Computed values

At the r2SCAN with HSE06's shift level, a-Hf0.52La0.37Al0.11O1.76 (remark: a learned potential made the glass) shows a calculated Tauc gap of 5.48 eV and a refractive index at 633 nm of 2.030. At the r2SCAN with HSE06's shift level, a-Ge0.31Sb0.33Se0.36 (remark: a learned potential made the glass; this method failed a lab check: Tauc gap, between like materials) shows a calculated Tauc gap of 0.425 eV. At the r2SCAN with HSE06's shift level, amorphous Si50Zn39Ti11 oxide (remark: a learned potential made the glass) shows a calculated Tauc gap of 4.69 eV and a refractive index at 633 nm of 1.697. At the r2SCAN with HSE06's shift level, amorphous Hf62Al38 oxynitride with 19% N (remark: a learned potential made the glass) shows a calculated Tauc gap of 4.21 eV and a refractive index at 633 nm of 2.084. According to r2SCAN with HSE06's shift, a-Zr0.85Sc0.1Ta0.05O1.98 (remark: a learned potential made the glass) has a calculated Tauc gap of 5.00 eV and a refractive index at 633 nm of 2.193. At the r2SCAN with HSE06's shift level, a-Ge0.3As0.27Te0.43 (remark: a learned potential made the glass; this method failed a lab check: Tauc gap, between like materials) shows a calculated Tauc gap of 0.650 eV. At the r2SCAN with HSE06's shift level, a-Nb0.44Ti0.38W0.11Si0.07O2.33 (remark: a learned potential made the glass) shows a calculated Tauc gap of 4.07 eV and a refractive index at 633 nm of 2.152. At the r2SCAN with HSE06's shift level, a-Zr0.65Si0.21Mg0.14O1.86 (remark: a learned potential made the glass) shows a calculated Tauc gap of 5.30 eV and a refractive index at 633 nm of 1.997. At the r2SCAN with HSE06's shift level, amorphous Si95Zr5 oxynitride with 59% N (remark: a learned potential made the glass) shows a calculated Tauc gap of 4.01 eV and a refractive index at 633 nm of 1.852. At the r2SCAN with HSE06's shift level, a-Ge0.17As0.22Se0.61 (remark: a learned potential made the glass; this method failed a lab check: Tauc gap, between like materials) shows a calculated Tauc gap of 1.57 eV. According to r2SCAN with HSE06's shift, amorphous In35Sn35Ge30 oxide (remark: a learned potential made the glass) has a calculated Tauc gap of 2.58 eV and a refractive index at 633 nm of 1.989. According to r2SCAN with HSE06's shift, a-Zr0.52La0.3Ti0.18O1.85 (remark: a learned potential made the glass) has a calculated Tauc gap of 4.61 eV and a refractive index at 633 nm of 2.156. At the r2SCAN with HSE06's shift level, amorphous boron silicon oxynitride (Si/(B+Si) = 0.47, N/(N+O) = 0.32) (remark: a learned potential made the glass) shows a calculated Tauc gap of 5.04 eV and a refractive index at 633 nm of 1.595. At the r2SCAN with HSE06's shift level, amorphous Zr36Hf26Nb23Y15 oxide (remark: a learned potential made the glass) shows a calculated Tauc gap of 4.46 eV and a refractive index at 633 nm of 2.168. At the r2SCAN with HSE06's shift level, amorphous Zr89Al11 oxide (remark: a learned potential made the glass) shows a calculated Tauc gap of 5.14 eV and a refractive index at 633 nm of 2.140. At the r2SCAN with HSE06's shift level, amorphous Sb18Ge12Te70 (remark: a learned potential made the glass; this method failed a lab check: Tauc gap, between like materials) shows a calculated Tauc gap of 0.523 eV. According to r2SCAN with HSE06's shift, a-Hf0.57Zr0.33Al0.1O1.95 (remark: a learned potential made the glass) has a calculated Tauc gap of 5.29 eV and a refractive index at 633 nm of 2.099. According to r2SCAN with HSE06's shift, a-Ga0.17Sb0.23Se0.6 (remark: a learned potential made the glass; this method failed a lab check: Tauc gap, between like materials) has a calculated Tauc gap of 1.56 eV. According to r2SCAN with HSE06's shift, a-Ca0.36B0.35Al0.29O1.32 (remark: a learned potential made the glass) has a calculated Tauc gap of 6.08 eV and a refractive index at 633 nm of 1.647. According to r2SCAN with HSE06's shift, a-Zr0.53Si0.39Ta0.08O2.04 (remark: a learned potential made the glass) has a calculated Tauc gap of 5.45 eV and a refractive index at 633 nm of 1.901. At the r2SCAN with HSE06's shift level, a-Ge0.15Sb0.3Te0.55 (remark: a learned potential made the glass; this method failed a lab check: Tauc gap, between like materials) shows a calculated Tauc gap of 0.486 eV. According to r2SCAN with HSE06's shift, a-Ge0.3Te0.26Se0.2S0.24 (remark: a learned potential made the glass; this method failed a lab check: Tauc gap, between like materials) has a calculated Tauc gap of 1.10 eV. At the r2SCAN with HSE06's shift level, a-Ta0.45Al0.3Zr0.25O2.08 (remark: a learned potential made the glass) shows a calculated Tauc gap of 4.98 eV and a refractive index at 633 nm of 2.004. At the r2SCAN with HSE06's shift level, a-As50Te17Se28S5 (remark: a learned potential made the glass; this method failed a lab check: Tauc gap, between like materials) shows a calculated Tauc gap of 1.06 eV.